First-principles data

We ran transition-state theory on rev-vdW-DF2//r²SCAN+rVV10 on the reaction MoF6 → MoF5(Cl)* + F* (in which the surface's Si-Cl bond parts, with what it took from the surface in brackets) on β-Si₃N₄(0001) with Cl and NH coverages of 6.0 and 6.0 nm⁻² (at a gas pressure of 10 Pa, in a 1.50 nm² simulation cell) (remark: this method missed its lab check on sticking probabilities; a product has no bond to the surface, and might desorb) and found that its log10 of the net rate per site in s⁻¹ at 150 °C, ignoring competing reactions is -19.8, its log10 of the net rate per site in s⁻¹ at 250 °C, ignoring competing reactions is -16.1, its log10 of the net rate per site in s⁻¹ at 350 °C, ignoring competing reactions is -13.5 and its log10 of the net rate per site in s⁻¹ at 450 °C, ignoring competing reactions is -11.7.
When the reaction O-H* + Mo(MeCp)(CO)2(NO) → O-Mo(CO)2(NO)* + MeCpH (Mo(MeCp)(CO)2(NO) = dicarbonyl(methylcyclopentadienyl)(nitrosyl)molybdenum) at a full inhibitor layer of bis(dimethylamino)dimethylsilane (bound by SiMe2(NMe2)2 + H* → SiC4H12N* + C2H7N; 2.1 per nm²) on OH-terminated amorphous SiO₂ (4.1 OH nm⁻²) (at a gas pressure of 10 Pa, in a 1.45 nm² simulation cell) is calculated with transition-state theory on r²SCAN+rVV10 (remark: not checked against measurements; from a constrained structure, not a true saddle; one patch of a glass that a learned potential made; the slab has a lower form; with estimated vibrations), the log10 of the net rate per site in s⁻¹ at 150 °C, ignoring competing reactions is -13.7, the log10 of the net rate per site in s⁻¹ at 250 °C, ignoring competing reactions is -11.3 and the log10 of the net rate per site in s⁻¹ at 350 °C, ignoring competing reactions is -9.7.
When the reaction Mo(PhEt)2 → C16H19Mo* + H* (by C-H scission; Mo(PhEt)2 = bis(ethylbenzene)molybdenum) at a full inhibitor layer of aniline (bound by aniline → C6H6N* + ½ H2; 2.7 per nm²) on bare W(110) surface (at a gas pressure of 10 Pa, in a 1.48 nm² simulation cell) is calculated with transition-state theory on r²SCAN+rVV10 (remark: not checked against measurements; a structure isn't fully relaxed; assumes that the H is carried off; with estimated vibrations), the log10 of the net rate per site in s⁻¹ at 150 °C, ignoring competing reactions is -1.5, the log10 of the net rate per site in s⁻¹ at 250 °C, ignoring competing reactions is -1.8 and the log10 of the net rate per site in s⁻¹ at 350 °C, ignoring competing reactions is -2.0.
We ran transition-state theory on rev-vdW-DF2//r²SCAN+rVV10 on the reaction AlH3(NMe3) → AlH3* + NMe3* (AlH3(NMe3) = trihydrido(trimethylamine)aluminium) at a full inhibitor layer of aniline (bound by aniline → C6H6N* + ½ H2; 5.4 per nm²) on bare Cu(111) (1.48 nm² cell, gas at 10 Pa) (remark: not checked against measurements; a surface atom is drawn up, over an unknown barrier; an inhibitor lifts off the surface, over an unknown barrier; from a constrained structure, not a true saddle; includes a rearrangement of the surface; other bonds change too; the final products' energy is unknown; with estimated vibrations) and found that its log10 of the net rate per site in s⁻¹ at 150 °C, ignoring competing reactions is -23.9, its log10 of the net rate per site in s⁻¹ at 250 °C, ignoring competing reactions is -19.3 and its log10 of the net rate per site in s⁻¹ at 350 °C, ignoring competing reactions is -16.2.
When the reaction Ru(tmm)(CO)3 → Ru(tmm)(CO)2* + CO (Ru(tmm)(CO)3 = tricarbonyl(trimethylenemethane)ruthenium) at a full inhibitor layer of 3-hexyne (bound by hexyne + H* → C6H11*; 2.7 per nm²) on amorphous WO₃ with 4.1 OH/nm² (model of the native oxide on W) (at a gas pressure of 10 Pa, in a 1.46 nm² simulation cell) is calculated with transition-state theory on r²SCAN+rVV10 (remark: not checked against measurements; from a constrained structure, not a true saddle; one patch of a glass that a learned potential made; with estimated vibrations), the log10 of the net rate per site in s⁻¹ at 150 °C, ignoring competing reactions is -19.2, the log10 of the net rate per site in s⁻¹ at 250 °C, ignoring competing reactions is -15.6 and the log10 of the net rate per site in s⁻¹ at 350 °C, ignoring competing reactions is -13.2.
When the reaction [C6H5N]H* + ZrCp(NMe2)3 → [C6H5N]Zr(C5H5)(NMe2)2* + HNMe2 (ZrCp(NMe2)3 = (cyclopentadienyl)tris(dimethylamido)zirconium) at a full inhibitor layer of aniline (bound by aniline + OH* → C6H6N* + H2O; 4.2 per nm²) on OH-terminated amorphous HfO₂ (6.7 OH nm⁻²) (at a gas pressure of 10 Pa, in a 1.19 nm² simulation cell) is calculated with transition-state theory on rev-vdW-DF2//r²SCAN+rVV10 (remark: not checked against measurements; from a constrained structure, not a true saddle; one patch of a glass that a learned potential made; the final products' energy is unknown; with estimated vibrations), the log10 of the net rate per site in s⁻¹ at 150 °C, ignoring competing reactions is -41.9, the log10 of the net rate per site in s⁻¹ at 250 °C, ignoring competing reactions is -35.0 and the log10 of the net rate per site in s⁻¹ at 350 °C, ignoring competing reactions is -30.2.
We ran transition-state theory on optB88-vdW//r²SCAN+rVV10 on the reaction C3H4F3S* → C3H4F3* + S* at a full inhibitor layer of CF3C2H4SH (bound by CF3C2H4SH → C3H4SF3* + ½ H2; 5.9 per nm²) on bare Mo(110) surface (A = 1.54 nm² per cell) (remark: r2SCAN+rVV10 missed its lab check on layers' densities and losses; the loss may only thin the layer; the product can fall back, so it assumes a further step that takes 1 s; the products may lie far above their lowest places; the top and products are at different molecules of the layer; with estimated vibrations) and found that its log10 of the net rate per site in s⁻¹ at 150 °C, ignoring competing reactions is 3.0, its log10 of the net rate per site in s⁻¹ at 250 °C, ignoring competing reactions is 2.4, its log10 of the net rate per site in s⁻¹ at 350 °C, ignoring competing reactions is 2.0 and its log10 of the net rate per site in s⁻¹ at 450 °C, ignoring competing reactions is 1.7.
We ran transition-state theory on optB88-vdW//r²SCAN+rVV10 on the reaction Ge-H* + RuO4 → Ge-(RuO4·H)* on Si0.5Ge0.5(100), with OH on each dimer's Si and H on its Ge, on alternate sides of the row (1.22 nm² cell, gas at 10 Pa) (remark: r2SCAN+rVV10 missed its lab check on sticking probabilities; a lower, reacted state exists; an electron probably moves on adsorption; its electronic state is in doubt; one random arrangement of the alloy) and found that its log10 of the net rate per site in s⁻¹ at 150 °C, ignoring competing reactions is 4.3, its log10 of the net rate per site in s⁻¹ at 250 °C, ignoring competing reactions is 4.3, its log10 of the net rate per site in s⁻¹ at 350 °C, ignoring competing reactions is 4.2 and its log10 of the net rate per site in s⁻¹ at 450 °C, ignoring competing reactions is 4.2.